O diffusion along the Σ5 (001) twist grain boundary in fcc Ir | DFT (r2SCAN) (remark: this method missed its lab check) | segregation energy from its most stable site in bulk Ir (negative if bound) -1.39 eV